First-principles data

When Al4Te3SeAt4 (space group P1) (at p = 2 GPa) is calculated with r2SCAN+D4, the computed band gap is 1.49 eV. We ran PET-OMat-S (machine-learned potential) on VMoSi2Ge2 (space group Cm) and found that its Hill shear modulus is 127.4 GPa, its E_VRH is 302.3 GPa, its largest normal-mode wavenumber at the simulation cell's Brillouin-zone center is 336.3 cm^-1, its energy of mixing ΔE_mix (reference states: VMoSi4 and VMoGe4, both in space group C2/m) is 36.11 meV atom⁻¹, its ν_VRH is 0.187 and its longitudinal sound velocity v_l (polycrystalline) is 6.967 km s⁻¹.